DFT results

According to LDA, TiSnS3Se (space group P3m1) has a density of states within about 0.4 eV of the Fermi level of 0.484 states/eV per atom. At the PBE level, LuPtBi (space group P-43m) (remark: doubtful) shows a density of states within about 0.4 eV of the Fermi level of 0.556 states/eV per atom.